Computed values

crystal & space group & theory & B$_0$ [GPa] & experiment \\
\hline
triclinic B$_2$CaO$_8$Si$_2$ & P$\bar{1}$, triclinic & r2SCAN & 169 & B2CaO8Si2 (danburite, Pnma): bulk modulus = 113.6 GPa (single crystal, isothermal, K' fixed at 4, single-crystal X-ray diffraction) \\